First-principles data

crystal; symmetry; system; method; remark; result
Sr4H5F3; #215; -; PET-OMAD-S (machine-learned potential); -; "transverse acoustic velocity vT in polycrystalline form 2.659 km s⁻¹; θD^el 349.7 K"
GaMoAs; #129; -; PBEsol+DMFT; -; "largest persistent d-electron local moment in the paramagnet 0.000 Bohr magnetons; instantaneous d-shell moment (maximum over sites) 1.708 Bohr magnetons; quasiparticle mass renormalization 1.075"
Ga4In2AsP3Sb2; #5; -; PBEsol; -; heat of formation -0.18 eV atom⁻¹
MgSnBr6; R-3; +1.5% biaxial strain in the (0001) plane; HISS+SOC; -; calculated band gap 2.70 eV
B2NP; #115; at p = 4 GPa; PET-OMAD-S (machine-learned potential); -; average volume per atom 8.5 Å³/atom
Ga2CuAgS2Te2; #5; -; r2SCAN; -; calculated band gap 0.77 eV
Mg2Li2SbAs; #99; -; PBEsol; doubtful: two programs disagree under PBEsol; min. optical phonon freq. at Γ (imag. as negative) -76.71 cm⁻¹
NiAuTe2; #166; -; SevenNet-l3i5 (machine-learned potential); without LO-TO splitting; highest Γ-point phonon frequency 138 cm⁻¹
AlHg2CuSe4; #82; -; r2SCAN; -; "min. optical phonon freq. at Γ (imag. as negative) 29.27 cm⁻¹; basal-plane (⊥ c) lattice thermal conductivity at T = 300 K 0.919 W m-1 K-1"
AuNb; #123; -; HSE06; -; average volume per atom 17.3 Å³/atom
Sc2SbAsO6; #160; +0.8% biaxial strain parallel to (10-10); PBEsol; -; average volume per atom 14.6 Å³/atom
YScN2; #99; -; r2SCAN; -; heat of formation -2.01 eV atom⁻¹